Calculated properties

diffusion of the pair of substitutional Ni and a vacancy on Si sites along the (114)[1-10] symmetric tilt grain boundary in C11b MoSi2 / r2SCAN (remark: not checked against measurements; may be too low, as the bulk's cell is small) / segregation energy from the same defect in bulk MoSi2 (negative if bound): -5.40 eV
diffusion of the Si vacancy along the coincidence interface of tetragonal MoSi2(110) with Ru(0001), 7:19 coincidence cell, rotation angle 4.2°, Ru strained by 1.6% and 1.3% / PBEsol (remark: the same calculation in r2SCAN missed its lab check; an idealized interface) / segregation energy from the same defect in bulk MoSi2 (negative if bound): -0.74 eV